{"formula": "low-density non-crystalline InGaZnO4 (mass density 4.75 g/cm³)", "case": "O atom (bonded to 1 In, 1 Ga and 1 Zn; to 2 In, 1 Ga and 1 Zn without the defect; 3.03 Å from the defect) at interstitial H (charge +1; as a hydroxyl; nearest metals Ga at 2.5 Å, Ga at 2.5 Å, Zn at 2.6 Å, In at 2.9 Å and In at 3.2 Å)", "xc": "r²SCAN", "remark": "such values missed their lab check; a learned potential made the glass; the structure isn't a minimum in HSE06", "C_Q (e²qQ/h) of ¹⁷O [MHz]": 3.86, "EFG asymmetry parameter η": 0.86}